| formula | symmetry | theory | result | experiment |
|---|---|---|---|---|
| SrSnS2 | P21/c, #14 | r2SCAN | calculated density 4.210 g cm⁻³; average nearest-neighbour interatomic distance 2.701 Å; lattice parameter a 5.978 Å; b-axis length 11.89 Å; unit-cell edge length c 6.027 Å; conventional unit cell angle β 94.83 deg | - |
| pyrite IrO2 | - | r2SCAN | calculated density 12.81 g cm⁻³; average nearest-neighbour interatomic distance 1.997 Å; lattice parameter a 4.881 Å; minimum nearest-neighbour distance for Ir 1.997 Å | IrO2 (tetragonal, P42/mnm): density = 11.66 g/cm³ |